Simulation summary

| Compound | Space group | Case | Method | Result |
|---|---|---|---|---|
| SnPt3S8 | P2/m, monoclinic | two-dimensional crystal, 3-layer stack | LDA | conduction band minimum below the vacuum level 5.1 eV |
| CaF2 | Fm-3m | Co substituting for Ca, 1 in 8 | PBEsol | net spin magnetic moment per cell 3 μ_B; largest single-site spin moment (m_max) 2.639 μ_B |